Simulation summary

compound, symmetry, functional, mean atomic volume [Å³ per atom]
SnInNi4Mn2, P4/mmm, DFT (r2SCAN), 13.6